r2SCAN ΔSCF on r2SCAN+rVV10 geometries run on clean (110) face of SnO2 in the rutile structure, C atom (in C5HF6O2; bonded to H and 2 C) of reacted hexafluoroacetylacetone (enol) (split into C5HF6O2 (on Sn) and H (on O)), adsorbate coverage of 0.78 per nm² (remark: its lab check passed, but had no case like this; other products may be lower) finished: C 1s binding energy (referenced to the vacuum level of the adsorbate-free surface, calibrated to one measured line) = 290.72 eV
DD-PBE0 on r2SCAN geometries run on interstitial Ir in amorphous Y2Si2O7, in charge state +2, EF = (E_VBM + E_CBM)/2, averaged over the most favourable site per cell (remark: not checked against measurements; a learned potential made the glass; the glass settled further in some cells) finished: solution energy relative to a free Ir atom = -3.21 eV
HSE06 on r2SCAN geometries run on amorphous In-Ga-O with In:Ga = 1:1, O atom (bonded to 1 In and 2 Ga; 3.98 Å from the defect) at interstitial H (charge +1; as a hydroxyl; nearest metals Ga at 2.5 Å, In at 2.6 Å, In at 2.9 Å, Ga at 3.1 Å and Ga at 3.2 Å) (remark: such values missed their lab check; a learned potential made the glass) finished: C_Q(¹⁷O) = 6.80 MHz
r²SCAN run on In-Ga-Zn oxide (amorphous, 4:1:1 metal atomic ratio), O atom (bonded to 3 In and 1 Zn; 3.04 Å from the defect) at interstitial H (charge -1; as H on metal; nearest metals Zn at 1.8 Å, In at 1.8 Å, Zn at 3.2 Å, Ga at 3.4 Å and Ga at 3.7 Å) (remark: such values missed their lab check; a learned potential made the glass; usually not the lowest form at this charge; includes a lasting rearrangement of the glass) finished: C_Q(¹⁷O) = -3.62 MHz, asymmetry parameter η of the electric field gradient tensor = 0.54
r2SCAN+rVV10//rev-vdW-DF2 run on the reaction Hf(CH3O)(MeCp)* → Hf(CH3O)* + (MeCp)* on Si-terminated HfSi(210) (axes b < c < a) (remark: this method puts whole depositions too far uphill) finished: reaction energy at infinite separation of the adsorbed species = 1.87 eV
r2SCAN+rVV10//rev-vdW-DF2 run on overall deposition reaction TiF4(g) + 4/3 NH3(g) → TiN(s) + 1/6 N2(g) + 4 HF(g) (remark: this method missed its lab check, putting depositions too far uphill) finished: reaction energy from total electronic energies = 3.20 eV, reaction free energy at 200 °C with each gas at 1 bar = 2.05 eV, reaction free energy at 300 °C with each gas at 1 bar = 1.84 eV, reaction free energy at 400 °C with each gas at 1 bar = 1.62 eV
r2SCAN+rVV10 run on monoclinic (P21/c) ZrO2 with Ge on 3.12% of the cation sites and Ce on 3.12% of the cation sites, stress-free, one quasi-random Zr30GeCeO64 cell finished: effective coordination number (ECN) of Ge = 5.6, d_mean(Ge), bond length = 1.929 angstrom, effective coordination number (ECN) of Zr = 6.6, d_mean(Zr), bond length = 2.139 angstrom, effective coordination number (ECN) of Ce = 6.6, d_mean(Ce), bond length = 2.245 angstrom
RPBE//rev-vdW-DF2 run on Al(CH3CH(CH2)CH3)2* + ZrCl4* → Al(CH3CH(CH2)CH3)2Cl* + ZrCl3* on Al-terminated D0_23 ZrAl3(110) (remark: this method puts whole depositions too far uphill) finished: reaction energy at infinite separation of the adsorbed species = 0.59 eV
r2SCAN+rVV10//rev-vdW-DF2 run on SiCl4 adsorbed on Si-terminated CoSi2(111) precovered with 2.7 Me-amd per nm², 1.49 nm² cell, Me-amd: N,N'-dimethylacetamidinate (remark: the same calculation in rev-vdW-DF2 missed its lab check on clean surfaces; the layer has a lower arrangement that the search missed) finished: adsorption energy E_ads (negative = bound) = -0.60 eV
transition-state theory on RPBE with r2SCAN+rVV10's prefactor run on single Mg adatom at a type-A step edge (square microfacet) of Os(0001) (remark: the same calculation in r2SCAN+rVV10 missed its lab check on barriers) finished: step-down hop rate per path at 25 °C = 5.3e+10 s⁻¹, step-down hop rate per path at 100 °C = 1.1e+11 s⁻¹
ωB97M-V/SMD//B3LYP-D4 run on aqueous-phase reaction of HF with Si(SiH3)(OH)2-SiH3 (Si cluster model) that breaks the Si-Si bond, 4 additional explicit water molecules, 1 M etchant, associative mechanism (remark: this method missed its lab check) finished: reactant-complex free energy at 25 °C, referenced to the free reactants = 20.6 kJ/mol, free energy of the Si–F bond-forming transition state TS1 relative to the isolated reactants at 25 °C = 59.3 kJ/mol, Gibbs energy of the addition intermediate at 25 °C measured from the isolated reactants = 42.2 kJ/mol, ΔG(TS2) vs. separated reactants (Si–Si cleavage, 2 H transfers, 25 °C) = 68.2 kJ/mol, Gibbs free energy of the product complex relative to the separated reactants at 25 °C = -113.0 kJ/mol
r2SCAN+rVV10 run on vacuum-separated ZrO2 (-111) slab containing 6 cation layers and constructed from the monoclinic structure (space group P21/c), bare, defects per 44 Å²: 2 Ga on Zr and 1 V_O, dopant position: middle layers (remark: not checked against measurements; the k-mesh can miss a band edge) finished: ionization energy of the surface with the higher vacuum level = 6.88 eV, ionisation energy on the lower-vacuum-level side = 6.78 eV, electron affinity (EA) at the higher-vacuum-level face = 3.01 eV, lower-vacuum-level-side electron affinity = 2.92 eV, calculated energy band gap (counting any surface states) = 3.86 eV
RPBE//rev-vdW-DF2 run on the reaction HI* + Cl* → HCl* + I* on Ru(0001) precovered with 5.9 Cl per nm², 1.02 nm² cell (remark: not checked against measurements) finished: reaction energy at infinite separation of the adsorbed species = -0.54 eV
r2SCAN+rVV10 run on otherwise clean germanium (001)-(2×1) surface, reaction H* + Br* → HBr(g) (recombinative desorption) at neighbouring atoms of two dimers in one row (Ge-H and Sn-Br), surface supercell of 2.56 nm² (remark: not checked against measurements) finished: reaction energy including product desorption = 1.87 eV
r2SCAN on r2SCAN+rVV10 geometries run on OH-terminated m-HfO2(-111) (terminal OH: 2.3 nm⁻², bridging OH: 2.3 nm⁻²), surface O atom (bonded to Hf, and to Hf of the adsorbate; accepting an H bond from O; 0.1 Å above the adsorbate-free surface's top heavy atom) beside the adsorbed product of the step O-Hf(OtBu)3* + H2O → O-Hf(OH)(OtBu)2* + tBuOH (earlier: Hf(OtBu)4 binds at O-H and loses OtBu as tBuOH), adsorbate coverage of 0.76 per nm² (remark: the product may have lower forms) finished: ground-state q_Bader(O) = -1.24 e, Bader charge on O in the core-hole state, including the charge of the hole = -0.74 e
r²SCAN run on rhombohedral lanthanum aluminate (R-3c), complex formed by F at the O position and N at the O position, most stable geometry for each charge state (remark: rough, as the host's stress is far from linear; its two charges lie on unlike sites or axes; not checked against measurements) finished: rate of change with pressure of ET − EV for the (+1/0) level = -2 meV/GPa, d(EC − ET)/dp, +1/0 level = -4 meV/GPa